When F-43m SiGe with [Pb_Ge] = 1.5×10²¹ cm⁻³ (6.25% of Ge sites) (non-SOC calculation, ordered alloy host at its undoped r2SCAN lattice constants, periodic neutral impurity array) is calculated with HSE06 on r2SCAN geometries (remark: not checked against measurements), the change in VBM energy due to doping, with the host atom cores as reference is 0.089 eV, the VBM spectral weight is 95 %, the Pb character at the top of the valence band is 6.4 %, the CBM energy of the doped crystal relative to the pristine CBM, after alignment at the host cores is -0.006 eV, the spectral weight PKm(k) of the conduction band edge state is 97 % and the fraction of the conduction band edge state on lead is 4.9 %.
We ran HSE06 on r2SCAN geometries on InGaZnO4 (R3m) with Al on 11.1% of the In sites (1.4×10²¹ cm⁻³) (crystal with Ga and Zn in separate layers, periodic array of neutral dopants, at the undoped r2SCAN lattice, no spin-orbit coupling) (remark: not checked against measurements) and found that its change in VBM energy due to doping, with the host atom cores as reference is 0.025 eV, its VBM spectral weight is 97 %, its Al character at the top of the valence band is 0.0 %, its CBM energy of the doped crystal relative to the pristine CBM, after alignment at the host cores is 0.020 eV, its spectral weight PKm(k) of the conduction band edge state is 100 % and its fraction of the conduction band edge state on aluminum is 1.2 %.
When F-43m SiGe with [C_Si] = 1.5×10²¹ cm⁻³ (6.25% of Si sites) (non-SOC calculation, ordered alloy host at its undoped r2SCAN lattice constants, periodic neutral impurity array) is calculated with HSE06 on r2SCAN geometries (remark: not checked against measurements), the change in VBM energy due to doping, with the host atom cores as reference is -0.012 eV, the VBM spectral weight is 94 %, the C character at the top of the valence band is 2.8 %, the CBM energy of the doped crystal relative to the pristine CBM, after alignment at the host cores is 0.009 eV, the spectral weight PKm(k) of the conduction band edge state is 95 % and the fraction of the conduction band edge state on carbon is 3.3 %.
We ran LAK on r2SCAN geometries on F-43m InP with [O_P] = 1.2×10²¹ cm⁻³ (6.25% of P sites) (regular array of uncharged dopant atoms, r2SCAN+rVV10-optimized cell of the undoped host, spin-orbit effects omitted) (remark: not checked against measurements; its carriers are neither clearly free nor bound) and found that its change in VBM energy due to doping, with the host atom cores as reference is -0.114 eV, its VBM spectral weight is 88 % and its O character at the top of the valence band is 1.7 %.
When 2H-WS2 (P63/mmc) with V on 4.17% of the W sites (7.7×10²⁰ cm⁻³) (bulk layered crystal, periodic array of neutral dopants, at the undoped r2SCAN+rVV10 lattice, no spin-orbit coupling) is calculated with LAK on r2SCAN+rVV10 geometries (remark: not checked against measurements), the change in VBM energy due to doping, with the host atom cores as reference is 0.099 eV, the VBM spectral weight is 97 %, the V character at the top of the valence band is 7.9 %, the CBM energy of the doped crystal relative to the pristine CBM, after alignment at the host cores is 0.038 eV, the spectral weight PKm(k) of the conduction band edge state is 98 % and the fraction of the conduction band edge state on vanadium is 2.9 %.
When 2H-MoS2 (P63/mmc) with As on 2.08% of the S sites (7.7×10²⁰ cm⁻³) (bulk layered crystal, periodic array of neutral dopants, at the undoped r2SCAN+rVV10 lattice, no spin-orbit coupling) is calculated with HSE06 on r2SCAN+rVV10 geometries (remark: not checked against measurements), the change in VBM energy due to doping, with the host atom cores as reference is 0.144 eV, the VBM spectral weight is 96 %, the As character at the top of the valence band is 2.4 %, the CBM energy of the doped crystal relative to the pristine CBM, after alignment at the host cores is 0.019 eV, the spectral weight PKm(k) of the conduction band edge state is 98 % and the fraction of the conduction band edge state on arsenic is 0.2 %.
We ran r²SCAN on Ge (Fd-3m) with Tl on 3.12% of the Ge sites (1.4×10²¹ cm⁻³) (periodic array of neutral dopants, at the undoped r2SCAN lattice, no spin-orbit coupling, conduction band edge taken at L) (remark: not checked against measurements) and found that its change in VBM energy due to doping, with the host atom cores as reference is 0.266 eV, its VBM spectral weight is 88 %, its Tl character at the top of the valence band is 6.5 %, its CBM energy of the doped crystal relative to the pristine CBM, after alignment at the host cores is 0.102 eV, its spectral weight PKm(k) of the conduction band edge state is 92 % and its fraction of the conduction band edge state on thallium is 1.9 %.
We ran r²SCAN on cubic In2O3 (space group Ia-3) in which F replaces 2.08% of the O atoms (9.5×10²⁰ cm⁻³) (periodically doped with neutral impurities, r2SCAN cell parameters from before doping, excluding SOC) (remark: not checked against measurements) and found that its change in VBM energy due to doping, with the host atom cores as reference is -0.027 eV, its VBM spectral weight is 97 %, its F character at the top of the valence band is 0.0 %, its CBM energy of the doped crystal relative to the pristine CBM, after alignment at the host cores is -0.078 eV, its spectral weight PKm(k) of the conduction band edge state is 99 % and its fraction of the conduction band edge state on fluorine is 0.3 %.
When bismuth-doped germanium (Fd-3m) with a substitutional dopant concentration of 6.8×10²⁰ cm⁻³ (1.56 at.%) (neutral dopants in a periodic supercell, undoped r2SCAN lattice parameters, without SOC, CBM taken at L) is calculated with TASK on r2SCAN geometries (remark: not checked against measurements), the change in VBM energy due to doping, with the host atom cores as reference is -0.038 eV, the VBM spectral weight is 99 %, the Bi character at the top of the valence band is 2.3 %, the CBM energy of the doped crystal relative to the pristine CBM, after alignment at the host cores is -0.091 eV, the spectral weight PKm(k) of the conduction band edge state is 95 % and the fraction of the conduction band edge state on bismuth is 2.7 %.
When Si3Ge (space group P-4m2) with 4.17% of the Si atoms replaced by In (1.5×10²¹ cm⁻³) (ordered alloy, periodic array of neutral dopants, site beside 2 Si and 2 Ge, at the undoped r2SCAN lattice, site symmetry mm2, no spin-orbit coupling) is calculated with HSE06 on r2SCAN geometries (remark: not checked against measurements; another form is close in energy, and other methods may prefer it), the change in VBM energy due to doping, with the host atom cores as reference is 0.295 eV, the VBM spectral weight is 85 %, the In character at the top of the valence band is 9.0 %, the CBM energy of the doped crystal relative to the pristine CBM, after alignment at the host cores is 0.063 eV, the spectral weight PKm(k) of the conduction band edge state is 97 % and the fraction of the conduction band edge state on indium is 2.5 %.
We ran HSE06 on r2SCAN geometries on SiGe (F-43m) with N on 6.25% of the Ge sites (1.5×10²¹ cm⁻³) (ordered alloy, periodic array of neutral dopants, at the undoped r2SCAN lattice, site symmetry 3m, no spin-orbit coupling) (remark: not checked against measurements; another form is close in energy, and other methods may prefer it) and found that its change in VBM energy due to doping, with the host atom cores as reference is -0.092 eV, its VBM spectral weight is 79 %, its N character at the top of the valence band is 2.8 %, its VBM exchange splitting ΔEex (minority − majority) is -0.043 eV, its CBM energy of the doped crystal relative to the pristine CBM, after alignment at the host cores is -0.072 eV and its spectral weight PKm(k) of the conduction band edge state is 52 %.
When GaAs (F-43m) with B on 6.25% of the Ga sites (1.4×10²¹ cm⁻³) (periodic array of neutral dopants, at the undoped r2SCAN lattice, no spin-orbit coupling) is calculated with TASK on r2SCAN geometries (remark: not checked against measurements), the change in VBM energy due to doping, with the host atom cores as reference is 0.014 eV, the VBM spectral weight is 96 %, the B character at the top of the valence band is 0.9 %, the CBM energy of the doped crystal relative to the pristine CBM, after alignment at the host cores is -0.181 eV, the spectral weight PKm(k) of the conduction band edge state is 94 % and the fraction of the conduction band edge state on boron is 4.7 %.
We ran TASK on r2SCAN+rVV10 geometries on vanadium-doped 2H-MoSe2 (P63/mmc) at a doping level of 3.2×10²⁰ atoms/cm³ (2% Mo-site substitution) (bulk layered host at its undoped r2SCAN+rVV10 lattice constants, regularly spaced neutral dopants, without spin-orbit effects) (remark: not checked against measurements) and found that its change in VBM energy due to doping, with the host atom cores as reference is 0.053 eV, its VBM spectral weight is 95 %, its V character at the top of the valence band is 4.7 %, its CBM energy of the doped crystal relative to the pristine CBM, after alignment at the host cores is 0.018 eV, its spectral weight PKm(k) of the conduction band edge state is 99 % and its fraction of the conduction band edge state on vanadium is 0.8 %.
When ZnO (space group P6_3mc) doped with 8.8×10²⁰ cm⁻³ of Ga replacing 2.08% of the Zn atoms (periodically doped with neutral impurities, r2SCAN cell parameters from before doping, excluding SOC) is calculated with LAK on r2SCAN geometries (remark: not checked against measurements), the change in VBM energy due to doping, with the host atom cores as reference is -0.027 eV, the VBM spectral weight is 94 %, the Ga character at the top of the valence band is 0.1 %, the CBM energy of the doped crystal relative to the pristine CBM, after alignment at the host cores is -0.063 eV, the spectral weight PKm(k) of the conduction band edge state is 99 % and the fraction of the conduction band edge state on gallium is 1.9 %.
When diamond (Fd-3m) with 1.56% of the C atoms replaced by N (2.8×10²¹ cm⁻³) (periodically repeated neutral impurity with 3m point symmetry, at the pure host's r2SCAN lattice constants, SOC not included) is calculated with LAK on r2SCAN geometries (remark: not checked against measurements), the change in VBM energy due to doping, with the host atom cores as reference is -0.029 eV, the VBM spectral weight is 96 %, the N character at the top of the valence band is 3.8 %, the VBM exchange splitting ΔEex (minority − majority) is 0.041 eV, the CBM energy of the doped crystal relative to the pristine CBM, after alignment at the host cores is -0.109 eV and the spectral weight PKm(k) of the conduction band edge state is 77 %.
When Si (Fd-3m) with Sn on 3.12% of the Si sites (1.5×10²¹ cm⁻³) (periodic array of neutral dopants, at the undoped r2SCAN lattice, no spin-orbit coupling) is calculated with HSE06 on r2SCAN geometries (remark: not checked against measurements), the change in VBM energy due to doping, with the host atom cores as reference is 0.069 eV, the VBM spectral weight is 96 %, the Sn character at the top of the valence band is 8.1 %, the CBM energy of the doped crystal relative to the pristine CBM, after alignment at the host cores is -0.001 eV, the spectral weight PKm(k) of the conduction band edge state is 98 % and the fraction of the conduction band edge state on tin is 4.9 %.